DFT results

- perovskite SrTiO3 with 1 Sr vacancy and 1 O vacancy in 8 formula units, lowest arrangement found, stress-free: r²SCAN+rVV10 (remark: not checked against measurements) energy relative to 0.875 perovskite SrTiO3 + 0.125 rutile TiO2 336.4 meV per formula unit